Calculated properties

formula; symmetry; system; theory; remark; result
the aqueous cleavage of the Si-Ge bond of Si(GeH3)F2-GeH3 (a cluster model of SiGe) by HF; -; 3 further explicit waters, etchant at 1 mol/L, an alternative to the lowest path found, associative path; PBE0-D3(BJ)/SMD//B3LYP-D4; "this method missed its lab check; ωB97M-V's barriers for Ge and SiGe are far above those from measured etch rates"; Gibbs energy of activation at 25 °C taken as the largest increase from the reactants or any preceding minimum 69.8 kJ mol⁻¹
the reaction SiH4* + F* → SiH3* + HF* on Si-terminated PtSi(011) (axes b < a < c); -; -; rev-vdW-DF2; not checked against measurements; reaction energy for separately adsorbed reactants and products 0.89 eV
amorphous SiO2 (low density); -; one CO2 molecule, at one cell's bottleneck, in a ring of 9 Si and 9 O atoms, centred 2.34 Å from the nearest atom of the undisturbed glass, closest contact C to O 2.56 Å; transition-state theory on r2SCAN+rVV10; "not checked against measurements; the glass is a bond-switching model; may hold only below about 10^4 Pa; uncertain by an order of magnitude or more; a real film may be far more permeable"; log10 P at 25 °C for that cell (dilute-gas permeability P in mol/(m·s·Pa)) -22.3
HfCp(NMe2)3 adsorbed on bare W(110); -; coverage 0.88 per nm², intact; vdW-DF2; -; closest bonding distance of adsorbate N to surface W 2.39 angstrom
wurtzite zinc oxide; -; (In_Zn + Sn_Zn) complex, charge +1; r2SCAN; such values missed their lab check, which had only other elements; "initial-state Zn 2p core-level shift ΔEB with respect to the perfect crystal for the atom at 2.8 Å from the defect centre 0.69 eV; initial-state Zn 2p core-level shift ΔEB with respect to the perfect crystal for the atom at 2.9 Å from the defect centre 0.72 eV; initial-state Zn 2p core-level shift ΔEB with respect to the perfect crystal for the atom at 3.6 Å from the defect centre 0.44 eV; initial-state Zn 2p core-level shift ΔEB with respect to the perfect crystal for the atom at 3.7 Å from the defect centre 0.54 eV; initial-state Zn 2p core-level shift ΔEB with respect to the perfect crystal for the atom at 4.3 Å from the defect centre 0.44 eV"
the reaction 1/4 CoSi(s) + SiHCl3(g) → 1/4 CoSi2(s) + 3/4 SiCl4(g) + 1/2 H2(g); -; -; RPBE//rev-vdW-DF2; not checked against measurements; "reaction energy without zero-point or thermal corrections 0.04 eV; Gibbs reaction energy at 200 °C, all gases at 1 bar each -0.03 eV; Gibbs reaction energy at 300 °C, all gases at 1 bar each -0.04 eV; Gibbs reaction energy at 400 °C, all gases at 1 bar each -0.05 eV"
H-covered Si(100)-p(2×1) with all dimers doubly occupied (one H per dimer Si); -; "N atom (in C6H19AlN3; bonded to H, 2 C and Al) of reacted Al(NMe2)3 (turned into C6H19AlN3 (with H from the slab, on Si)), coverage 0.85 per nm²"; r2SCAN ΔSCF on r2SCAN+rVV10 geometries; "not checked against measurements; other products may be lower"; "N 1s core-level shift vs. N bonded to 2 C and Al in gaseous tris(dimethylamido)aluminum 2.11 eV; initial-state part of the N 1s shift (relative to N bonded to 2 C and Al in gaseous Al(NMe2)3) 3.17 eV; final-state (screening) part of the N 1s shift (relative to N bonded to 2 C and Al in gaseous Al(NMe2)3) -1.06 eV"
carbon; Fd-3m; thallium on a carbon site at a coherent twin boundary (CTB) on (111), charge -1; r2SCAN; not checked against measurements; E_seg at the site nearest the fault plane, negative for binding -0.637 eV
amorphous indium zinc oxide (In:Zn = 1:1 in atomic ratio) with interstitial oxygen; -; at a site where it rests at charge 0 as a peroxide ion, with O bonded to Zn at 2.16 Å, In at 2.18 Å, In at 2.30 Å, and O bonded to Zn at 2.16 Å, In at 2.16 Å, In at 2.39 Å; HSE06 (relaxed in HSE06); "a learned potential made the glass; not checked against measurements, and a related check on crystals missed; one site in one model"; (-2/0) CTL above the VBM 1.40 eV
the gas-phase dissociative electron attachment e⁻ + SnMe(vinyl) → SnMe⁻ + C2H3; -; -; CCSD(T)//ωB97X-D3(BJ); not checked against measurements; thermodynamic threshold (T = 0 K) 1.87 eV
amorphous InGaZnO4 generated with a cooling rate of 270 K/ps; -; "O atom (of a hydroxyl; neighbours Ga at 1.92 Å (which has 5 O), Zn at 2.01 Å (4 O), In at 2.50 Å (5 O); H at 0.971 Å; 0.97 Å from the defect) at interstitial H (charge -1; as a hydroxyl; nearest metals Zn at 2.4 Å, Ga at 2.4 Å, Ga at 2.5 Å, In at 2.7 Å and Zn at 2.7 Å)"; LAK ΔSCF on r2SCAN geometries; "a learned potential made the glass; the structure isn't a minimum in HSE06; it may ionize in a larger cell; metals trap two of the electrons, and in HSE06 such forms are almost never as stable as charge +1; without the cell's charged background, about 0.2 eV higher per unit of positive charge"; oxygen 1s core-level binding energy minus its mean value in the film without defects 1.63 eV
substitutional Bi on the Cl site in freestanding BiOCl monolayer; -; -; r2SCAN+rVV10 + spin-orbit coupling; such values missed their lab check; "(+1/+2) CTL above the VBM 1.37 eV; (+1/+2) CTL below the CBM 1.48 eV; Fermi-level position of the +2/+1 charge-state transition, with the vacuum level as zero -6.37 eV; (0/+1) CTL above the VBM 1.86 eV; (0/+1) CTL below the CBM 0.99 eV; Fermi-level position of the +1/0 charge-state transition, with the vacuum level as zero -5.88 eV"
4H-silicon carbide; P63mc; (B_C + N_C) complex, 4H polytype, charge 0, on the C site with 4 Si at 1.89 Å and the C site with 4 Si at 1.88 to 1.90 Å, atom: B with 4 Si at 1.89 to 1.93 Å, part of the defect; HSE06 ΔSCF on r2SCAN geometries; such values missed their lab check, which had only other elements; B 1s core-level shift with respect to B_Si in the -1 charge state -3.49 eV
charge-compensated Y/Ga co-doped polar orthorhombic ZrO2 (Pca2_1) with Y on 6.25% and Ga on 6.25% of cation sites and vacancies on 3.12% of O sites; -; stress-free, one quasi-random Zr28Y2Ga2O62 cell; PBEsol; not checked against measurements; "K_VRH 197 GPa; Hill-averaged shear modulus 82 GPa"
aqueous conversion of [MoO2(C6H4O2)(OH)(H2O)]⁻ (octahedral, singlet, ligand bound by 2 phenolic O) to [MoO2(C6H4O2)(OH)]⁻ (trigonal bipyramidal, singlet, ligand bound by 2 phenolic O); -; "balanced by liquid water; ligand, in any protonation state: catecholate"; ωB97M-V/SMD//B3LYP-D4 with 12 explicit outer waters and a learned potential's vibrations; "not checked against measurements; unsure by about 10 kJ/mol"; standard Gibbs energy change (ΔG°, 25 °C) 4.0 kJ mol⁻¹
Sr2TiO4 (Ruddlesden-Popper); -; (001) film at +2% biaxial strain, space group Fmm2; PBEsol; not checked against measurements; "strain-induced energy change ΔE from the zero-stress state 59.1 meV per formula unit; mean in-plane stress (positive for tension) 4.6 GPa"
clean Si(001)-2x1; -; reaction Sb (adatom) + Si (top layer) → Sb (top layer) + Si (adatom) (an adatom's exchange into the top layer), 2.36 nm² cell; transition-state theory on RPBE//r2SCAN+rVV10; "not checked against measurements; a bare dimer is flat rather than buckled in some state; its electronic state is in doubt; other bonds change too"; "log10 of the rate constant in s⁻¹ at 400 °C 1.3; log10 of the rate constant in s⁻¹ at 600 °C 4.0; log10 of the rate constant in s⁻¹ at 800 °C 5.8; log10 of the rate constant in s⁻¹ at 1000 °C 7.0"
a free-standing (010) film of 8 cation layers cut from polar orthorhombic (Pca21) ZrO2; -; polar axis c, with 2 H2O taken up on each face per 27 Å² cell; HSE06 on r2SCAN+rVV10 geometries; "this method missed its lab check; sensitive to the arrangement of H; the k-mesh can miss a band edge"; ionisation energy from the bulk band edge (mean of both faces) 7.97 eV
Ir_1 on Co(10-10); -; -; transition-state theory on r2SCAN+rVV10 with RPBE's prefactor; this method missed its lab check on barriers; "adatom hop rate per path along the second-easiest diffusion direction at 25 °C 9.4e-13 s⁻¹; adatom hop rate per path along the second-easiest diffusion direction at 100 °C 6.7e-08 s⁻¹; adatom hop rate per path along the second-easiest diffusion direction at 250 °C 0.023 s⁻¹; adatom hop rate per path along the second-easiest diffusion direction at 400 °C 27 s⁻¹"
gas-phase reaction WO(OMe)4 → WO(OMe)3 + OMe; -; -; a collision-limit estimate on PBE0-D3(BJ); not checked against measurements; "log10(k∞,max/s⁻¹) at 200 °C -18.9; log10(k∞,max/s⁻¹) at 300 °C -12.3; log10(k∞,max/s⁻¹) at 400 °C -7.6"
Si–N bond cleavage by F⁻ in the silicon nitride cluster model Si(NHSiH3)F2-NHSiH3 in aqueous solution; -; 3 further explicit waters, etchant at 1 mol/L, associative path; DLPNO-CCSD(T)/CBS//B3LYP-D4 plus ωB97M-V/SMD solvation; "this method missed its lab check; ωB97M-V's Si-N barriers are far below those from measured etch rates"; "maximum Gibbs energy rise from the reactants or any on- or off-path minimum to a later transition state at 25 °C 69.9 kJ mol⁻¹; log10 of the per-bond transition state theory rate in s⁻¹ at 25 °C in 1 M etchant 0.6"
amorphous indium gallium zinc oxide with an atomic ratio of In:Ga:Zn = 2:2:1; -; "O atom (bonded to 2 In and 1 Zn; 2.53 Å from the defect) at interstitial H (charge -1; as H on metal; nearest metals In at 1.9 Å, In at 2.0 Å, In at 2.2 Å, Zn at 2.9 Å and Ga at 3.2 Å)"; LAK on r2SCAN geometries; "such values missed their lab check; a learned potential made the glass; usually not the lowest form at this charge"; ¹⁷O quadrupolar coupling constant C_Q 4.77 MHz
polar orthorhombic (Pca21) ZrO2 with Al on 6.25% of the cation sites and compensating vacancies on 1.56% of the O sites; -; clamped to the polar phase's (001) plane at 0% biaxial strain, in its own lowest orientation, one quasi-random Zr30Al2O63 cell; PBEsol; not checked against measurements; energy relative to the polar orthorhombic Pca2_1 film 0.0 meV per formula unit
Be and Sn co-doped wurtzite GaN (4.17% and 4.17% of cation sites, respectively); -; stress-free, one quasi-random Ga44Be2Sn2N48 cell; r2SCAN+rVV10; this method missed its lab check; "basal-plane high-frequency permittivity ε∞,11, 3 ∥ c 5.45; electronic contribution-only relative permittivity ε∞,33, 3 ∥ c 5.63"
an O dangling bond (backed by three Hf) near the interface of amorphous HfO2 on monolayer WS2; -; 1.4 Å into the amorphous HfO2 from interface 2, total charge 0, reaction: O-H + H′2 → O-H′ + HH′; RPBE; "one path at one site in one model; not checked against measurements"; energy change of the reaction (products minus reactants) 0.00 eV
oxygen vacancy near the a-HfO2/a-InGaZn4O7 interface; -; 2.7 Å into the amorphous InGaZn4O7 from interface 1, at a site bonded to 1 Ga + 3 Zn; HSE06; "one site in one model; one charge is only metastable; the glass itself may hold the carrier; includes a wider rearrangement of the stack; not converged with the cell's size; a lower structure may be missing; this method missed its lab check; includes rebonding"; mass-weighted atomic displacement on charge capture or emission, ΔQ (+2/0) 26.3 amu^½ Å
H diffusion along the Σ9 (114)[1-10] symmetric tilt grain boundary in bcc Mo; -; -; r2SCAN; this method missed its lab check; "relative energy of substitutional H, referenced to the most stable H state there 1.52 eV; relative energy of interstitial H, referenced to the most stable H state there 0.00 eV"
clean CoSi2(111) with the surface stacking sequence Si/Co/Si; -; C atom (bonded to H and 2 O) of intact adsorbed HCOOH, coverage 0.91 per nm²; RPBE ΔSCF on r2SCAN+rVV10 geometries; "its lab check passed, but had no case like this; at best metastable, as a reacted form is lower"; C 1s binding energy (referenced to the Fermi level, calibrated to one measured line) 287.25 eV
As dangling bond (back-bonded to two Ga) near the Al2O3/As-terminated GaAs(001) interface; -; 0.7 Å into the GaAs from interface 1, the upper As-terminated (001) face of GaAs against Al2O3, total charge 0, reaction: As• + H2 → As-H + H; HSE06 + transition-state theory with a kT/h prefactor; "one path at one site in one model; a route with other bond changes is lower; the released atom ends up bonded, not free; not checked against measurements"; "order of magnitude, log10(k/s⁻¹), of the forward rate with zero-point vibrational energy correction at 125 °C 7.6; order of magnitude, log10(k/s⁻¹), of the forward rate with zero-point vibrational energy correction at 400 °C 10.0"
GeH(CO)⁺ + H + 2e⁻ channel in electron ionization of gaseous GeH2(CO); -; -; r2SCAN-D4//ωB97X-D3(BJ); not checked against measurements; thermodynamic threshold (T = 0 K) 10.75 eV
gas-phase dissociative ionization e⁻ + B(vinyl)Cl2 → B(vinyl)Cl⁺ + Cl + 2 e⁻; -; -; PBE0-D3(BJ)//ωB97X-D3(BJ); not checked against measurements; thermodynamic threshold (T = 0 K) 11.88 eV
gas-phase reaction SiF2I2 → SiF2 + I2; -; -; RPBE//PBE0-D3(BJ); not checked against measurements; molar enthalpy of reaction at 298 K 236.2 kJ mol⁻¹